* Ta₄IrCo (P4/mcc), Vac_Co (q = 0) center, periodic cell with 24 atoms: r²SCAN electronic density of states near the Fermi level (within about 0.4 eV) 0.882 states/eV per atom
* TiFeNiAl (F4̄3m), Vac_Al (q = 0) center, relative to the pure elements, supercell of 32 atoms: r²SCAN defect formation energy 4.33 eV
* Au₅Ag₂In₆Sb₂ (P1): v2-sregTM electronic density of states near the Fermi level (within about 0.4 eV) 0.320 states/eV per atom
* ordered Mg₂SeI₀.₅Br₁.₅ (Cm): r2SCAN+D3(BJ) formation energy from the elements -1.66 eV per atom
* Ni₉SiSb₂ (P4/mmm), Ni_Sb (q = 0) center, periodic cell with 48 atoms: GGA-PBEsol electronic density of states near the Fermi level (within about 0.4 eV) 0.833 states/eV per atom, degree of spin polarisation around E_F -2.57 %, total magnetization of the cell 0.317 Bohr magnetons, maximum atom-resolved spin moment 0.222 Bohr magnetons
* UNi4Zn (F-43m), Li substituting for Zn, 1 in 4: MS-PBEl electronic density of states near the Fermi level (within about 0.4 eV) 1.321 states/eV per atom
* Pd12GaSb3 (P4/mmm), neutral Ga-on-Pd antisite (site 1 of 5), 32-atom cell: N12 electronic density of states near the Fermi level (within about 0.4 eV) 0.560 states/eV per atom
* MgAu₆ (P4/mmm), Li_Au center (8-fold site), 1/24 substitution: GGA-PBEsol energy of substitution -0.86 eV